DFT results

Calculations on the oxidation of the Ge–Si bond in Ge(OSiH₃)₂(SiH₃)-SiH₃ (a cluster model of SiGe beneath its native oxide) by HO₂⁻ in aqueous solution (+3 explicit H₂O, c(etchant) = 1 mol/L, stepwise oxidation, alternative to the most favorable path found) with ωB97M-V/C-PCM//B3LYP-D4 (remark: this method missed its lab check; rough, as a constrained structure stands in for a saddle; ωB97M-V's barriers for Ge and SiGe are far above those from measured etch rates) yield an overall free-energy barrier ΔG‡ (25 °C, largest climb from the reactants or any earlier minimum) of 35.3 kJ/mol. With ωB97M-V/C-PCM//B3LYP-D4, we obtain for the aqueous cleavage of the Si-O bond of Si(OSi(OH)3)F2-OSi(OH)3 (a cluster model of SiO2) by HF with H3O⁺ (3 further explicit waters, etchant at 1 mol/L, its parts already together, associative path) (remark: this method missed its lab check) an overall free-energy barrier ΔG‡ (25 °C, largest climb from the reactants or any earlier minimum) of 53.8 kJ/mol and a log10 of the pseudo-first-order Eyring rate constant per bond in s⁻¹ at 25 °C and 1 mol/L preassociated etchant of 3.4. With ωB97M-V/C-PCM//B3LYP-D4, we obtain for Si-O bond breaking by the HF/H₃O⁺ pair in the water-solvated Si(OSiH₃)(CH₃)₂-OSiH₃ cluster model of a low-dielectric-constant organosilicate (3 additional explicit water molecules, 1 M preassociated etchant, direct pathway without adduct formation) (remark: this method missed its lab check) an overall free-energy barrier ΔG‡ (25 °C, largest climb from the reactants or any earlier minimum) of 87.6 kJ/mol and a log10 of the pseudo-first-order Eyring rate constant per bond in s⁻¹ at 25 °C and 1 mol/L preassociated etchant of -2.5. With LC-ωPBE-D3(BJ)/SMD//B3LYP-D4, we obtain for water attack on SiF₃-OH with Si–O bond rupture under aqueous conditions (neat H₂O, associative path, 3 added explicit H₂O) (remark: this method missed its lab check) an overall free-energy barrier ΔG‡ (25 °C, largest climb from the reactants or any earlier minimum) of 25.3 kJ/mol and a log10 of the per-bond transition state theory rate in s⁻¹ at 25 °C in pure H2O of 8.4. Calculations on aqueous-phase Si–N bond breaking by H₃PO₄ in silicon nitride modeled by the Si(NH₂)₃-NHSiF₃ cluster (1 M etchant, 3 more waters treated explicitly, associative channel) with r2SCAN-D4/SMD//B3LYP-D4 (remark: this method missed its lab check; probably overstates the barrier, as another protonated group would leave first; ωB97M-V's Si-N barriers are far below those from measured etch rates) yield an activation free energy at 25 °C (largest rise from the reactants or any earlier minimum, on or off the pathway) of 114.5 kJ/mol and a lg(k/s⁻¹) per bond from Eyring theory at 25 °C and c(etchant) = 1 mol/L of -7.3. Calculations on the aqueous cleavage of the Si-N bond of Si(NH2)3-NH2 (a cluster model of silicon nitride) by NH2OH (by its O) (1 M etchant, 3 more waters treated explicitly, associative channel) with r2SCAN-D4/SMD//B3LYP-D4 (remark: this method missed its lab check; ωB97M-V's Si-N barriers are far below those from measured etch rates) yield an overall free-energy barrier ΔG‡ (25 °C, largest climb from the reactants or any earlier minimum) of 51.7 kJ/mol and a lg(k/s⁻¹) per bond from Eyring theory at 25 °C and c(etchant) = 1 mol/L of 3.7. With ωB97M-V/C-PCM//B3LYP-D4, we obtain for Si-O bond breaking by the HF/H₃O⁺ pair in the water-solvated Si(CH₃)₂(OH)-OSiH₃ cluster model of a low-dielectric-constant organosilicate (3 additional explicit water molecules, 1 M preassociated etchant, direct pathway without adduct formation) (remark: this method missed its lab check) an overall free-energy barrier ΔG‡ (25 °C, largest climb from the reactants or any earlier minimum) of 91.4 kJ/mol and a log10 of the pseudo-first-order Eyring rate constant per bond in s⁻¹ at 25 °C and 1 mol/L preassociated etchant of -3.2. With PBE0-D3(BJ)/SMD//B3LYP-D4, we obtain for the cleavage of the Si–O bond by NH₃ in water for the Si(OSiH₃)₂F-OSiH₃ cluster model of SiO₂ (1 M etchant, 3 more waters treated explicitly, associative channel) (remark: this method missed its lab check) an overall free-energy barrier ΔG‡ (25 °C, largest climb from the reactants or any earlier minimum) of 78.5 kJ/mol and a lg(k/s⁻¹) per bond from Eyring theory at 25 °C and c(etchant) = 1 mol/L of -1.0. Calculations on the aqueous cleavage of the Si-O bond of Si(OH)3-OCH3 (a cluster model of deposited SiO2) by HF (3 additional explicit waters, etchant concentration 1 mol/L, associative mechanism, alternative to the lowest-energy path located) with PBE0-D3(BJ)/SMD//B3LYP-D4 (remark: this method missed its lab check) yield an overall free-energy barrier ΔG‡ (25 °C, largest climb from the reactants or any earlier minimum) of 79.1 kJ/mol. Calculations on the aqueous cleavage of the Si-O bond of SiF3-OSiH3 (a cluster model of SiO2) by HF with HCl (3 further explicit waters, etchant at 1 mol/L, its parts already together, associative path) with LC-ωPBE-D3(BJ)/SMD//B3LYP-D4 (remark: this method missed its lab check) yield an overall free-energy barrier ΔG‡ (25 °C, largest climb from the reactants or any earlier minimum) of 44.6 kJ/mol and a log10 of the pseudo-first-order Eyring rate constant per bond in s⁻¹ at 25 °C and 1 mol/L preassociated etchant of 5.0. With DLPNO-CCSD(T)/CBS//B3LYP-D4 plus ωB97M-V/SMD solvation, we obtain for Ge–H bond cleavage in the germanium cluster model GeH₂(GeH₃)-H by OH⁻ in aqueous solution (3 more waters included explicitly, 1 mol dm⁻³ etchant, proceeds directly with no adduct) (remark: this method missed its lab check; rough, as its top isn't a saddle; ωB97M-V's barriers for Ge and SiGe are far above those from measured etch rates) an overall free-energy barrier ΔG‡ (25 °C, largest climb from the reactants or any earlier minimum) of 138.6 kJ/mol and a lg(k/s⁻¹) per bond from Eyring theory at 25 °C and c(etchant) = 1 mol/L of -11.5. With ωB97M-V/C-PCM//B3LYP-D4, we obtain for the aqueous cleavage of the Si-O bond of Si(OH)2F-OSi(OH)3 (a cluster model of SiO2) by NH2OH (by its O) (3 further explicit waters, etchant at 1 mol/L, an alternative to the lowest path found, associative path) (remark: this method missed its lab check) an overall free-energy barrier ΔG‡ (25 °C, largest climb from the reactants or any earlier minimum) of 74.9 kJ/mol. With PBE0-D3(BJ)/SMD//B3LYP-D4, we obtain for the aqueous reaction Si(NH₂)₂(OH)-NHSiH₃ + H₂PO₄⁻ (Si–N scission, SiN_x cluster model) (1 M etchant, 3 more waters treated explicitly, associative channel) (remark: this method missed its lab check; ωB97M-V's Si-N barriers are far below those from measured etch rates) an overall free-energy barrier ΔG‡ (25 °C, largest climb from the reactants or any earlier minimum) of 36.5 kJ/mol and a lg(k/s⁻¹) per bond from Eyring theory at 25 °C and c(etchant) = 1 mol/L of 6.4. With r2SCAN-D4/SMD//B3LYP-D4, we obtain for the aqueous cleavage of the Si-O bond of SiF3-OSi(CH3)3 (a cluster model of a silylated oxide or low-k film) by HF (1 M etchant, 3 more waters treated explicitly, associative channel) (remark: this method missed its lab check) an overall free-energy barrier ΔG‡ (25 °C, largest climb from the reactants or any earlier minimum) of 40.3 kJ/mol and a lg(k/s⁻¹) per bond from Eyring theory at 25 °C and c(etchant) = 1 mol/L of 5.7. With PBE0-D3(BJ)/SMD//B3LYP-D4, we obtain for oxidation by aqueous peracetic acid (PAA) of the Ge–Ge bond in germanium modeled as a Ge(GeH₃)(OH)₂–GeH₃ cluster (3 additional explicit water molecules, 1 M etchant, stepwise oxidation) (remark: this method missed its lab check; ωB97M-V's barriers for Ge and SiGe are far above those from measured etch rates) an overall free-energy barrier ΔG‡ (25 °C, largest climb from the reactants or any earlier minimum) of 96.0 kJ/mol and a lg(k/s⁻¹) per bond from Eyring theory at 25 °C and c(etchant) = 1 mol/L of -4.0. With ωB97M-V/C-PCM//B3LYP-D4, we obtain for the aqueous cleavage of the Si-O bond of SiF3-OSi(OH)3 (a cluster model of SiO2) by water (3 further explicit waters, in pure water, associative path) (remark: this method missed its lab check) an overall free-energy barrier ΔG‡ (25 °C, largest climb from the reactants or any earlier minimum) of 38.0 kJ/mol and a log10 of the per-bond transition state theory rate in s⁻¹ at 25 °C in pure H2O of 6.1.